Calculated properties

Crystal, Symmetry, Case, Method, Remark, Substitution energy [eV]
fluorite-type CoSi2, Fm-3m, "Ni substituting for Co, 1 in 8", PBEsol, -, 0.06
rutile GeO₂, -, "substitutional nitrogen on the oxygen site (N_O), site fraction 1/16", PBEsol, -, 4.28
BaO₆SnSrTi, "F4̄3m, #216", "substitutional lanthanum on the barium site (La_Ba), site fraction 1/4", PET-OMat-S (machine-learned potential), -, -1.66
GeSiW, "Cm, #8", "substitutional gallium on the silicon site (Ga_Si) (next to 5 Ge and 5 W), site fraction 1/12", PBEsol, -, 0.37
CoFe₇, "Im3̄m, #229", "substitutional nickel on the cobalt site (Ni_Co), site fraction 1/4", PBE, -, 0.24
Ag₂Li₃Mg₃, "Amm2, #38", "substitutional tin on the lithium site (Sn_Li) (site 1 of 2), site fraction 1/12", PBEsol, -, -0.51
HfTiGa4, I-4m2, "Si substituting for Ga (next to 6 Ga, 2 Hf and 4 Ti), 1 in 16", PET-OMAD-S (machine-learned potential), -, 0.04
TaAl3, Cmmm, "W substituting for Ta, 1 in 9", r2SCAN, -, 0.64
Mo₂SSeTe₂, "P3m1, #156", "substitutional antimony on the molybdenum site (Sb_Mo) (next to 6 Te), site fraction 1/8", vdW-DF-C09, doubtful: it includes the strain energy of another functional's geometry, 2.98
Cd₂SeTe, "P3m1, #156", "substitutional arsenic on the tellurium site (As_Te), site fraction 1/9", PBEsol, doubtful: it includes the strain energy of another functional's geometry, 1.32
C₅Si₄Ti, "R3m, #160", "substitutional phosphorus on the carbon site (P_C) (site 2 of 5), site fraction 1/20", PBE+rVV10L, doubtful: it includes the strain energy of another functional's geometry, 1.37
C₆GeSi₅, "P3m1, #156", "substitutional nitrogen on the carbon site (N_C) (site 5 of 6), site fraction 1/24", PBEsol, -, -0.43